At the PET-MAD-S 1.6 (machine-learned potential) level, orthorhombic In2GaAs3 (Cmc21) shows a cell volume per atom of 26.5 Å3/atom.

At the DFT-HSE06 level, BaMg (Pm-3m) shows a theoretical E_gap of 0.00 eV.